DFT results

Calculations on Rb$_{2}$Na$_{2}$CdP$_{2}$ (space group R-3m) with r²SCAN+rVV10 yield a per-atom electron population of the occupied Rb(4p) states of 6.0, a barycentre of the filled part of the Rb 4p band referenced to the valence band edge E$_{v}$ of -11.61 eV, a per-atom electron population of the occupied Cd(4d) states of 9.9, a barycentre of the filled part of the Cd 4d band referenced to the valence band edge E$_{v}$ of -8.39 eV, a per-atom electron population of the occupied P(3p) states of 4.7 and a barycentre of the filled part of the P 3p band referenced to the valence band edge E$_{v}$ of -0.91 eV.
Calculations on Na$_{4}$Sm$_{3}$BiSe$_{8}$ (space group R-3m) with r²SCAN+rVV10 yield an electron mass m* in the basal (ab) plane of 0.61 m0 and an electron effective mass along c of 0.78 m0.